According to rVV10, an isolated sheet of ZrSSe (Pmn21, #31) (1 layer) has an effective mass of electrons of 0.71 m₀.